[optB88-vdW//r2SCAN+rVV10] TiN(100) (clean surface), bis(ethylcyclopentadienyl)ruthenium adsorbed on a full inhibitor layer of 1,3-dimethylimidazol-2-ylidene (bound by IMe → C5H7N2* + ½ H2; 3.4 per nm²), less one molecule per cell,, surface cell area 1.78 nm² (remark: not checked against measurements): molecular adsorption energy (negative if bound) = -1.16 eV